compound; symmetry; system; theory; remark; result
Ni3Se4O10Cl2; C2/m, #12; substitutional Fe on the Ni site (Fe_{Ni}) (site 1 of 2), 16.7% Fe doping; r²SCAN+rVV10; not the ground state; "net spin moment of the cell 14 μB; largest spin moment on one atom 3.560 μB"
beta-NiB4O7; -; substitutional Ge on the B site (Ge_{B}) (site 2 of 2), 6.25% Ge doping; r²SCAN; -; "net spin moment of the cell 7 μB; largest spin moment on one atom 1.576 μB"
BaNi2P2O8; R-3, #148; substitutional Sn on the P site (Sn_{P}), sublattice concentration 1/8; PBEsol; "not the ground state; doubtful"; net spin moment of the cell 15 μB
FrScSe2; P6_3/mmc, #194; substitutional Ra on the Fr site (Ra_{Fr}), sublattice concentration 1/8; r²SCAN+rVV10; doubtful; "net spin moment of the cell 0.333 μB; largest spin moment on one atom 0.029 μB"
TiS3; P21/m; Ge substituting for S (site 2 of 3), 1 in 24; r²SCAN+D3(BJ); -; net spin moment of the cell 0.000 μB
Mg3V2O8; Cmce, #64; substitutional As on the Mg site (As_{Mg}) (site 1 of 2), sublattice concentration 1/6; r²SCAN; -; "net spin moment of the cell 1 μB; largest spin moment on one atom 0.489 μB"
pyrite-type SiN2; -; substitutional Zn on the Si site (Zn_{Si}), sublattice concentration 1/16; PBEsol; doubtful: the moment doesn't fit the electron count, so bands are partly filled on this k-mesh; "net spin moment of the cell 1.109 μB; largest spin moment on one atom 0.123 μB"
CoC14N2H18O5; Pm, #6; substitutional Cl on the O site (Cl_{O}) (site 1 of 5), sublattice concentration 1/5; rVV10; -; "net spin moment of the cell 2 μB; largest spin moment on one atom 2.288 μB"
TlMnAlF6; P312, #149; neutral He interstitial (He_{i}), 27-atom simulation cell; r²SCAN+rVV10; -; "net spin moment of the cell 15 μB; largest spin moment on one atom 4.443 μB"
YInZnS3; Cmcm; neutral Zn-on-In antisite, 36-atom cell; HLE17; -; "net spin moment of the cell 0.990 μB; largest spin moment on one atom 0.392 μB"
Fr2MoAgBr6; Fm-3m; Rb substituting for Fr, 1 in 8; r²SCAN; -; "net spin moment of the cell 12 μB; largest spin moment on one atom 2.532 μB"
tugtupite (Na4BeAlSi4O12Cl); -; substitutional Cd on the Na site (Cd_{Na}), sublattice concentration 1/8; TASK; -; "net spin moment of the cell 0.997 μB; largest spin moment on one atom 0.388 μB"
MgFeSn2O6; R3, #146; neutral Sn on the Fe site (Sn_{Fe}), 40-atom simulation cell; HSEsol; -; "net spin moment of the cell 12 μB; largest spin moment on one atom 3.553 μB"
Hf2MoO6; P-1, #2; substitutional vanadium on the Mo site, sublattice concentration 1/4; r²SCAN; -; "net spin moment of the cell 7 μB; largest spin moment on one atom 1.654 μB"
Hf2SSe3; -; neutral Se vacancy (site 2 of 3) in a sheet, 36-atom cell; PBEsol; doubtful; "net spin moment of the cell 0.330 μB; largest spin moment on one atom 0.038 μB"
CaSc2O4; I41/amd; P substituting for O, 1 in 16; PBEsol; -; "net spin moment of the cell 1 μB; largest spin moment on one atom 0.258 μB"
monoclinic InVO4; C2/m, #12; substitutional Nb on the In site (Nb_{In}) (site 1 of 2), 12.5% Nb doping; r²SCAN; -; "net spin moment of the cell 2 μB; largest spin moment on one atom 0.633 μB"
Cu4In3AlO8; P-3m1; neutral In vacancy (site 2 of 2), 48-atom cell; rev-vdW-DF2; -; "net spin moment of the cell 3 μB; largest spin moment on one atom 0.230 μB"
corundum-type In2O3; -; substitutional Ca on the In site (Ca_{In}), sublattice concentration 1/16; PBEsol; -; "net spin moment of the cell 1 μB; largest spin moment on one atom 0.071 μB"
kesterite Cu2ZnGeS4; I-4, #82; substitutional Mn on the Zn site (Mn_{Zn}), sublattice concentration 1/5; r²SCAN+rVV10; -; "net spin moment of the cell 5 μB; largest spin moment on one atom 4.245 μB"
SrCuF4; I4/mcm, #140; substitutional S on the F site (S_{F}), sublattice concentration 1/16; r²SCAN+D3(BJ); -; "net spin moment of the cell 3 μB; largest spin moment on one atom 0.937 μB"
HfZrTiS6; P3m1, #156; substitutional P on the S site (P_{S}) (site 1 of 6), sublattice concentration 1/24; LDA; doubtful; "net spin moment of the cell 0.010 μB; largest spin moment on one atom 0.001 μB"
ordered MgSe0.25Te0.75; R3m, #160; substitutional Bi on the Se site (Bi_{Se}), sublattice concentration 1/4; r²SCAN+D3(BJ); -; "net spin moment of the cell 1 μB; largest spin moment on one atom 0.450 μB"
Sr3Sc2O5Te; P4/mmm, #123; substitutional P on the O site (P_{O}) (4-fold site), 10% P doping; r²SCAN; -; "net spin moment of the cell 1 μB; largest spin moment on one atom 0.451 μB"
SrSnO3; Imma, #74; substitutional Ir on the Sn site (Ir_{Sn}), sublattice concentration 1/6; PBEsol; -; "net spin moment of the cell 1 μB; largest spin moment on one atom 0.503 μB"
CsMnF4; P4/n, #85; substitutional Cd on the Mn site (Cd_{Mn}), sublattice concentration 1/4; r²SCAN+rVV10; -; "net spin moment of the cell 11 μB; largest spin moment on one atom 3.311 μB"
BeZnS2; Pna21; Cu substituting for Zn, 1 in 8; r²SCAN; -; "net spin moment of the cell 1 μB; largest spin moment on one atom 0.412 μB"
zinc-blende BeSe; -; substitutional Bi on the Be site (Bi_{Be}), sublattice concentration 1/27; HSE06; doubtful; "net spin moment of the cell 0.250 μB; largest spin moment on one atom 0.057 μB"
Rb2Ti6O13; C2/m; neutral Ti vacancy (site 2 of 3), 42-atom cell; r²SCAN+D3(BJ); -; "net spin moment of the cell 4 μB; largest spin moment on one atom 1.382 μB"
zinc-blende LiCl; -; neutral vacancy on the Li sublattice (V_{Li}), 54-atom simulation cell; r²SCAN; -; "net spin moment of the cell 1 μB; largest spin moment on one atom 0.163 μB"
HfVO4; P2/c, #13; neutral Hf on the vanadium site (Hf_{V}), 24-atom simulation cell; r²SCAN+D3(BJ); -; "net spin moment of the cell 3 μB; largest spin moment on one atom 0.836 μB"
Rh3Pt5; I4/mmm, #139; substitutional Ni on the Pt site (Ni_{Pt}) (next to 6 Pt and 6 Rh), sublattice concentration 1/20; PBEsol; doubtful; net spin moment of the cell 1.667 μB